compound  symmetry  functional  result
hexagonal Gd2CI  P6_3/mmc  r2SCAN meta-GGA  net magnetization 3.69 μB/atom
orthorhombic Pt5Al3  Pbam  r2SCAN meta-GGA  average Bader charge of Pt -1.31 e; average Bader charge of Al 2.19 e
Y2RhIr3  R-3m  r2SCAN meta-GGA  ε2^inter(3 eV) 16; ε2^inter(5 eV) 6.5
cubic Sc12Pt6In  Im-3  r2SCAN meta-GGA  ⟨V_Bader⟩(Sc) 14.1 Å³; ⟨V_Bader⟩(Pt) 31.3 Å³; ⟨V_Bader⟩(In) 46.9 Å³
monoclinic BaRhIn  P2_1/c  r2SCAN meta-GGA  plasma frequency 2.28 eV; Fermi-surface rms average of vF 3.45 ×10⁵ m/s; ρλ 35.5 ×10⁻¹⁶ Ω m²; minimum plasma frequency 1.77 eV; ωp,max 2.69 eV; ρλ along the most favorable axis 25.8 ×10⁻¹⁶ Ω m²
orthorhombic ZrAgInSn  Pmmm  r2SCAN meta-GGA  indium 5p occupation number per atom 2.2; barycentre of the filled part of the In 5p band referenced to the Fermi energy -3.62 eV; tin 5s occupation number per atom 1.4; barycentre of the filled part of the Sn 5s band referenced to the Fermi energy -8.01 eV; tin 5p occupation number per atom 2.8; barycentre of the filled part of the Sn 5p band referenced to the Fermi energy -3.60 eV
hexagonal ordered W0.25Mo0.75Se0.5S1.5  P-6m2  GW (G0W0 from r²SCAN)  calculated smallest direct gap 1.33 eV; quasi-particle pole strength at the valence band top 0.75; QP renormalization factor Z_CBM 0.73; calculated Eg (with SOC) 1.23 eV; calculated minimum direct band gap with spin-orbit coupling 1.23 eV
CsHgPdF5  Imma  r2SCAN meta-GGA  cesium 5p occupation number per atom 6.0; centroid of the occupied Cs 5p PDOS (E_VBM = 0) -7.05 eV; mercury 5d occupation number per atom 9.9; centroid of the occupied Hg 5d PDOS (E_VBM = 0) -5.70 eV; palladium 4d occupation number per atom 8.4; centroid of the occupied Pd 4d PDOS (E_VBM = 0) -1.92 eV
tetragonal YScAl2  P4/mmm  r2SCAN meta-GGA  stiffness matrix element C11 88.0 GPa; stiffness matrix element C12 65.7 GPa; stiffness matrix element C13 61.7 GPa; stiffness matrix element C33 100 GPa; stiffness matrix element C44 80.7 GPa; stiffness matrix element C66 82.3 GPa
monoclinic MgPd3B  Cm  r2SCAN meta-GGA  Re εr at 633 nm wavelength -2.8; ε″(633 nm) 13
AcWN3  R3c  r2SCAN meta-GGA  nitrogen 2p occupation number per atom 4.0; centroid of the occupied N 2p PDOS (E_VBM = 0) -2.87 eV
orthorhombic Ta2NbMoB4  Amm2  r2SCAN meta-GGA  Re εr at 633 nm wavelength -1.3; ε″(633 nm) 23